DFT results

Pd3Bi2S2 in C2/m, V_S× center, S-rich
functional: r²SCAN
unrelaxed formation energy E_f: 2.03 eV
change in net magnetisation: 0.0 μB

GeSi2O6 in C2/c, O_i center
functional: r²SCAN with HSE06 band edges
zero-phonon line for hole capture in charge state -1: 3.75 eV
Franck–Condon shift for hole capture at charge -1: 3.06 eV

MnSn3 in Cmce, (001)-oriented surface, terminated by half a plane of Sn, with 4 Sn beneath and, on the other side, terminated by half a plane of Sn, with 2 Mn beneath
functional: r²SCAN
average surface energy of the two slab faces: 0.69 J/m2
average isotropic surface stress (positive = tensile): -0.1 N/m

Ba2HfSe2S2 in I4/mmm, Cr_Hf center
functional: HSE
acceptor ionization energy (−/0): 0.16 eV
(−/0) level's depth below the conduction band minimum: 1.24 eV

chalcopyrite AgGaSe2, Se_Ga center
functional: r²SCAN+rVV10 with HSE06 band edges
(0/+) level relative to the valence band maximum: 0.48 eV
donor ionization energy (0/+): 0.96 eV
acceptor ionization energy (−/0): 0.74 eV
(−/0) level's depth below the conduction band minimum: 0.70 eV
(2−/−) level relative to the valence band maximum: 1.40 eV
(2−/−) level's depth below the conduction band minimum: 0.04 eV

Zn2As2O7 in C2/c, N on O's site, site 8f at 0.13 0.5 0.77, in the growth that favours it most
functional: r²SCAN with HSE06 band edges
ΔH_f (E_F = E_VBM + E_g/2): 4.15 eV

wurtzite BeO, interstitial phosphorus (P_i) diffusion, net charge +5
functional: r²SCAN
remark: In r2SCAN another form that isn't compact lies up to 0.1 eV below the one that the barrier counts from
ΔE_m for migration in the (0 0 1) plane: 3.33 eV
upper limit on E_mig for 3D diffusion: 3.78 eV

InSbO4 in P21/c, F_O center, site 4e at 0.17 0.17 0.37
functional: HSE
(0/+) level relative to the valence band maximum: 2.71 eV
donor ionization energy (0/+): 0.02 eV

Ruddlesden–Popper Ba3Zr2O7, K_Ba center, site 4e at 0 0 0.19
functional: DD-RSH-CAM
(0/+) level relative to the valence band maximum: 1.52 eV
donor ionization energy (0/+): 4.41 eV
acceptor ionization energy (−/0): 1.68 eV
(−/0) level's depth below the conduction band minimum: 4.25 eV

LiBiF6 in R-3, (01-12)-oriented surface, terminated by half a plane of F, with 2 F and LiBi beneath
functional: r²SCAN
calculated band gap at the surface: 3.48 eV

ordered Ga0.8Al0.2Sb in R3m, Ga_i center, in the growth that favours it most
functional: r²SCAN+rVV10 with HSE06 band edges
remark: further charges may be stable
ΔH_f (E_F = E_VBM + E_g/2): 1.91 eV

Sn2VF6 in C2/m
functional: r²SCAN+U+rVV10
IE (monolayer): 4.40 eV
monolayer electron affinity χ: 2.62 eV
monolayer thickness excluding van der Waals radii: 2.26 angstrom
bulk layer spacing d: 4.46 angstrom
closest atomic contact between neighboring layers: 2.91 angstrom

CaMgGe2O6 in C2/c, Eu_Ca center
functional: r²SCAN with HSE06 band edges
(0/+) level relative to the valence band maximum: 3.24 eV
donor ionization energy (0/+): 1.93 eV

Ti3Sb in Pm-3n, dilute W solute
functional: r²SCAN
remark: it replaces Sb
enthalpy of solution at saturation: -0.03 eV
solute misfit volume: -5.2 Å³ per solute atom

MgO in Fm-3m, V_Mg center
functional: HSE
(+/2+) level relative to the valence band maximum: 0.03 eV
(+/2+) level's depth below the conduction band minimum: 6.51 eV
(0/+) level relative to the valence band maximum: 0.34 eV
donor ionization energy (0/+): 6.20 eV
acceptor ionization energy (−/0): 0.75 eV
(−/0) level's depth below the conduction band minimum: 5.79 eV

Ni3Se4O10Cl2 in C2/m, (11-1)-oriented surface, Cl-terminated, with Ni beneath, from the bulk band edges
functional: HSE
ionization potential (IP): 7.5 eV